DFT-LDA gives InAuAg2 in P3m1, No. 156 an incompressibility of 121 GPa.

MACE-MPA-0 (machine-learned potential) predicts that GaAlAg2O4 in P-6m2, No. 187 (superlattice with a 2 + 2 repeat) has an incompressibility of 148 GPa.

PET-MAD-S 1.6 (machine-learned potential) gives Sn2AuAgPd4 in P4/nmm, No. 129 (superlattice with a 2 + 2 repeat) an incompressibility of 126 GPa.

r2SCAN meta-GGA gives FeCu3Se2S2 in Cmm2, No. 35 (superlattice with a 1 + 1 repeat) an incompressibility of 39 GPa.

MACE-MPA-0 (machine-learned potential) predicts that AuAgTi2 in Pmm2, No. 25 (superlattice with a 1 + 1 repeat) has an incompressibility of 121 GPa.

HSE06 hybrid DFT predicts that BaKSb in P63/mmc, No. 194 has an incompressibility of 24 GPa.

DFT (PBEsol) gives Ag2LuYTe4 in P-3m1, No. 164 (superlattice with a 1 + 1 repeat) an incompressibility of 59 GPa.

r2SCAN meta-GGA predicts that YbPtSb in F-43m has an incompressibility of 95 GPa.

PET-OMAD-S (machine-learned potential) gives GaZnTi4N2 in P-3m1, No. 164 (superlattice with a 2 + 2 repeat) an incompressibility of 143 GPa.

DFT (PBEsol) gives Pt2Sc3 in P-3m1, No. 164 an incompressibility of 118 GPa.

r2SCAN meta-GGA predicts that Pt2B in Pnnm, No. 58 has an incompressibility of 241 GPa.

MACE-MPA-0 (machine-learned potential) predicts that Al4RhPd in P4/nmm, No. 129 (superlattice with a 2 + 2 repeat) has an incompressibility of 110 GPa.

PET-OMAD-S (machine-learned potential) gives SnAl4Ca2Ge in Cmmm, No. 65 an incompressibility of 55 GPa.

PET-MAD-S 1.6 (machine-learned potential) predicts that IrYAs in I41md, No. 109 has an incompressibility of 135 GPa.

DFT (PBEsol) gives Sn2AuCuCa in P2/m, No. 10 (superlattice with a 1 + 1 repeat) an incompressibility of 70 GPa.

DFT (PBEsol) gives Li2MnBr2Cl2 in Pmm2 (2 + 2 superlattice) an incompressibility of 24 GPa.

PET-OMAD-S (machine-learned potential) predicts that Sr3Pb3N2Bi2 in P-3m1, No. 164 (superlattice with a 2 + 2 repeat) has an incompressibility of 36 GPa.

In the lab, PbS (Fm-3m) shows a bulk modulus of 52.88 GPa (galena, 298 K). PET-MAD-S 1.6 (machine-learned potential) predicts that galena (lead monosulfide) has an incompressibility of 57 GPa.

PET-OMat-S (machine-learned potential) gives LaWN2 in P4/mmm an incompressibility of 169 GPa.

r2SCAN meta-GGA predicts that AgAu in Pmma (1 + 1 superlattice) has an incompressibility of 126 GPa.

rev-vdW-DF2 gives NbS2H in R3m, No. 160 an incompressibility of 65 GPa.

DFT (PBEsol) gives Zr2CN in Pmmn, No. 59 (superlattice with a 2 + 2 repeat) an incompressibility of 252 GPa.

DFT (PBEsol) predicts that In2AsP in P4/mmm, No. 123 (superlattice with a 1 + 1 repeat) has an incompressibility of 77 GPa.

PET-OMat-S (machine-learned potential) gives BiSr2Br in R-3m, No. 166 an incompressibility of 19 GPa.

PET-OMat-S (machine-learned potential) predicts that Sc6BC in P2/c, No. 13 (superlattice with a 2 + 2 repeat) has an incompressibility of 57 GPa.

DFT (PBEsol) predicts that Zn2GaMg in C2/m has an incompressibility of 62 GPa.

DFT (PBEsol) gives BiHfSb in Pma2, No. 28 (superlattice with a 2 + 2 repeat) an incompressibility of 87 GPa.

SevenNet-0 (machine-learned potential) gives V4CrZrC2 in C2/m, No. 12 (superlattice with a 2 + 2 repeat) an incompressibility of 202 GPa.

PET-OMAD-S (machine-learned potential) gives RuTaGe in Pnma, No. 62 an incompressibility of 223 GPa.

r2SCAN meta-GGA predicts that Pb2SeS in P-3m1, No. 164 (superlattice with a 3 + 3 repeat) has an incompressibility of 55 GPa.

SevenNet-0 (machine-learned potential) gives Au2Cr3V3 in R-3, No. 148 (superlattice with a 2 + 2 repeat) an incompressibility of 178 GPa.

PET-MAD-S 1.6 (machine-learned potential) predicts that Ag2Au8NbTa in P4/mmm, No. 123 (superlattice with a 1 + 1 repeat) has an incompressibility of 127 GPa.